Relaxed structures from a DFT study of ZrN (Fm-3m); in shear on (111) along [1-10]

They can include metastable forms, forms that only their symmetry keeps from distorting, and reference structures, such as a clean host or a free molecule. Many lattices were held, and may come from another functional.

The crystal (ZrN), relaxed in r2SCAN with its shear strain held at 1.4% and its other strains free:
{"group": "P-1", "cell": {"a": 3.223, "b": 3.238, "c": 3.243, "alpha": 60.15, "beta": 60.62, "gamma": 60.27}, "sites": [["N", "1h", 0.5, 0.5, 0.5], ["Zr", "1a", 0, 0, 0]]}

The crystal (ZrN), relaxed in r2SCAN with its shear strain held at 3.5% and its other strains free:
{"group": "P-1", "cell": {"a": 3.195, "b": 3.23, "c": 3.242, "alpha": 60.4, "beta": 61.6, "gamma": 60.71}, "sites": [["N", "1h", 0.5, 0.5, 0.5], ["Zr", "1a", 0, 0, 0]]}

The crystal (ZrN), relaxed in r2SCAN with its shear strain held at 7% and its other strains free:
{"group": "P-1", "cell": {"a": 3.154, "b": 3.216, "c": 3.241, "alpha": 60.78, "beta": 63.27, "gamma": 61.54}, "sites": [["N", "1h", 0.5, 0.5, 0.5], ["Zr", "1a", 0, 0, 0]]}

The crystal (ZrN), relaxed in r2SCAN with its shear strain held at 10.5% and its other strains free:
{"group": "P-1", "cell": {"a": 3.122, "b": 3.201, "c": 3.241, "alpha": 61.1, "beta": 65.03, "gamma": 62.46}, "sites": [["N", "1h", 0.5, 0.5, 0.5], ["Zr", "1a", 0, 0, 0]]}

The crystal (ZrN), relaxed in r2SCAN with its shear strain held at 14% and its other strains free:
{"group": "P-1", "cell": {"a": 3.1, "b": 3.182, "c": 3.243, "alpha": 61.34, "beta": 66.85, "gamma": 63.48}, "sites": [["N", "1h", 0.5, 0.5, 0.5], ["Zr", "1a", 0, 0, 0]]}

The crystal (ZrN), relaxed in r2SCAN with its shear strain held at 17.5% and its other strains free:
{"group": "P-1", "cell": {"a": 3.082, "b": 3.17, "c": 3.245, "alpha": 61.44, "beta": 68.63, "gamma": 64.63}, "sites": [["N", "1h", 0.5, 0.5, 0.5], ["Zr", "1a", 0, 0, 0]]}

The crystal (ZrN), relaxed in r2SCAN with its shear strain held at 21% and its other strains free:
{"group": "P-1", "cell": {"a": 3.073, "b": 3.157, "c": 3.251, "alpha": 61.36, "beta": 70.38, "gamma": 65.92}, "sites": [["N", "1h", 0.5, 0.5, 0.5], ["Zr", "1a", 0, 0, 0]]}

The crystal (ZrN), relaxed in r2SCAN with its shear strain held at 28% and its other strains free:
{"group": "P-1", "cell": {"a": 3.069, "b": 3.152, "c": 3.24, "alpha": 61.64, "beta": 86.47, "gamma": 69.07}, "sites": [["N", "1f", 0.5, 0, 0.5], ["Zr", "1a", 0, 0, 0]]}

The crystal (ZrN), relaxed in r2SCAN with its shear strain held at 31.5% and its other strains free:
{"group": "P-1", "cell": {"a": 3.074, "b": 3.17, "c": 3.215, "alpha": 62.08, "beta": 86.74, "gamma": 70.9}, "sites": [["N", "1f", 0.5, 0, 0.5], ["Zr", "1a", 0, 0, 0]]}

The crystal (ZrN), relaxed in r2SCAN with its shear strain held at 24.5% and its other strains free:
{"group": "P-1", "cell": {"a": 3.069, "b": 3.152, "c": 3.258, "alpha": 61.16, "beta": 86.41, "gamma": 67.4}, "sites": [["N", "1f", 0.5, 0, 0.5], ["Zr", "1a", 0, 0, 0]]}

The crystal (ZrN), relaxed in PBEsol with its shear strain held at 1.4% and its other strains free:
{"group": "P-1", "cell": {"a": 3.2, "b": 3.214, "c": 3.22, "alpha": 60.19, "beta": 60.64, "gamma": 60.28}, "sites": [["N", "1h", 0.5, 0.5, 0.5], ["Zr", "1a", 0, 0, 0]]}

The crystal (ZrN), relaxed in PBEsol with its shear strain held at 3.5% and its other strains free:
{"group": "P-1", "cell": {"a": 3.171, "b": 3.205, "c": 3.218, "alpha": 60.48, "beta": 61.63, "gamma": 60.76}, "sites": [["N", "1h", 0.5, 0.5, 0.5], ["Zr", "1a", 0, 0, 0]]}

The crystal (ZrN), relaxed in PBEsol with its shear strain held at 7% and its other strains free:
{"group": "P-1", "cell": {"a": 3.13, "b": 3.187, "c": 3.217, "alpha": 60.96, "beta": 63.34, "gamma": 61.63}, "sites": [["N", "1h", 0.5, 0.5, 0.5], ["Zr", "1a", 0, 0, 0]]}

The crystal (ZrN), relaxed in PBEsol with its shear strain held at 10.5% and its other strains free:
{"group": "P-1", "cell": {"a": 3.097, "b": 3.169, "c": 3.215, "alpha": 61.37, "beta": 65.15, "gamma": 62.59}, "sites": [["N", "1h", 0.5, 0.5, 0.5], ["Zr", "1a", 0, 0, 0]]}

The crystal (ZrN), relaxed in PBEsol with its shear strain held at 14% and its other strains free:
{"group": "P-1", "cell": {"a": 3.074, "b": 3.15, "c": 3.215, "alpha": 61.67, "beta": 66.99, "gamma": 63.64}, "sites": [["N", "1h", 0.5, 0.5, 0.5], ["Zr", "1a", 0, 0, 0]]}

The crystal (ZrN), relaxed in PBEsol with its shear strain held at 17.5% and its other strains free:
{"group": "P-1", "cell": {"a": 3.059, "b": 3.131, "c": 3.214, "alpha": 61.9, "beta": 68.87, "gamma": 64.83}, "sites": [["N", "1h", 0.5, 0.5, 0.5], ["Zr", "1a", 0, 0, 0]]}

The crystal (ZrN), relaxed in PBEsol with its shear strain held at 21% and its other strains free:
{"group": "P-1", "cell": {"a": 3.047, "b": 3.119, "c": 3.217, "alpha": 61.93, "beta": 70.66, "gamma": 66.14}, "sites": [["N", "1h", 0.5, 0.5, 0.5], ["Zr", "1a", 0, 0, 0]]}

The crystal (ZrN), relaxed in PBEsol with its shear strain held at 28% and its other strains free:
{"group": "P-1", "cell": {"a": 3.042, "b": 3.109, "c": 3.232, "alpha": 61.36, "beta": 74.01, "gamma": 69.34}, "sites": [["N", "1h", 0.5, 0.5, 0.5], ["Zr", "1a", 0, 0, 0]]}

The crystal (ZrN), relaxed in PBEsol with its shear strain held at 31.5% and its other strains free:
{"group": "P-1", "cell": {"a": 3.047, "b": 3.12, "c": 3.213, "alpha": 61.62, "beta": 86.58, "gamma": 71.2}, "sites": [["N", "1f", 0.5, 0, 0.5], ["Zr", "1a", 0, 0, 0]]}

The crystal (ZrN), relaxed in PBEsol with its shear strain held at 24.5% and its other strains free:
{"group": "P-1", "cell": {"a": 3.043, "b": 3.111, "c": 3.223, "alpha": 61.74, "beta": 72.37, "gamma": 67.65}, "sites": [["N", "1h", 0.5, 0.5, 0.5], ["Zr", "1a", 0, 0, 0]]}

The crystal (ZrN), relaxed in RPBE with its shear strain held at 1.4% and its other strains free:
{"group": "P-1", "cell": {"a": 3.246, "b": 3.261, "c": 3.266, "alpha": 60.15, "beta": 60.62, "gamma": 60.26}, "sites": [["N", "1h", 0.5, 0.5, 0.5], ["Zr", "1a", 0, 0, 0]]}

The crystal (ZrN), relaxed in RPBE with its shear strain held at 3.5% and its other strains free:
{"group": "P-1", "cell": {"a": 3.218, "b": 3.254, "c": 3.265, "alpha": 60.37, "beta": 61.59, "gamma": 60.71}, "sites": [["N", "1h", 0.5, 0.5, 0.5], ["Zr", "1a", 0, 0, 0]]}

The crystal (ZrN), relaxed in RPBE with its shear strain held at 7% and its other strains free:
{"group": "P-1", "cell": {"a": 3.177, "b": 3.241, "c": 3.265, "alpha": 60.73, "beta": 63.25, "gamma": 61.52}, "sites": [["N", "1h", 0.5, 0.5, 0.5], ["Zr", "1a", 0, 0, 0]]}

The crystal (ZrN), relaxed in RPBE with its shear strain held at 10.5% and its other strains free:
{"group": "P-1", "cell": {"a": 3.146, "b": 3.225, "c": 3.266, "alpha": 61.02, "beta": 65.0, "gamma": 62.43}, "sites": [["N", "1h", 0.5, 0.5, 0.5], ["Zr", "1a", 0, 0, 0]]}

The crystal (ZrN), relaxed in RPBE with its shear strain held at 14% and its other strains free:
{"group": "P-1", "cell": {"a": 3.124, "b": 3.21, "c": 3.269, "alpha": 61.18, "beta": 66.77, "gamma": 63.43}, "sites": [["N", "1h", 0.5, 0.5, 0.5], ["Zr", "1a", 0, 0, 0]]}

The crystal (ZrN), relaxed in RPBE with its shear strain held at 17.5% and its other strains free:
{"group": "P-1", "cell": {"a": 3.109, "b": 3.198, "c": 3.275, "alpha": 61.19, "beta": 68.52, "gamma": 64.57}, "sites": [["N", "1h", 0.5, 0.5, 0.5], ["Zr", "1a", 0, 0, 0]]}

The crystal (ZrN), relaxed in RPBE with its shear strain held at 21% and its other strains free:
{"group": "P-1", "cell": {"a": 3.101, "b": 3.188, "c": 3.284, "alpha": 61.01, "beta": 70.21, "gamma": 65.83}, "sites": [["N", "1h", 0.5, 0.5, 0.5], ["Zr", "1a", 0, 0, 0]]}

The crystal (ZrN), relaxed in RPBE with its shear strain held at 28% and its other strains free:
{"group": "P-1", "cell": {"a": 3.097, "b": 3.203, "c": 3.247, "alpha": 62.04, "beta": 86.78, "gamma": 68.97}, "sites": [["N", "1f", 0.5, 0, 0.5], ["Zr", "1a", 0, 0, 0]]}

The crystal (ZrN), relaxed in RPBE with its shear strain held at 26.25% and its other strains free:
{"group": "P-1", "cell": {"a": 3.097, "b": 3.195, "c": 3.258, "alpha": 61.77, "beta": 86.67, "gamma": 68.12}, "sites": [["N", "1f", 0.5, 0, 0.5], ["Zr", "1a", 0, 0, 0]]}

The crystal (ZrN), relaxed in RPBE with its shear strain held at 24.5% and its other strains free:
{"group": "P-1", "cell": {"a": 3.097, "b": 3.191, "c": 3.269, "alpha": 61.49, "beta": 86.61, "gamma": 67.31}, "sites": [["N", "1f", 0.5, 0, 0.5], ["Zr", "1a", 0, 0, 0]]}
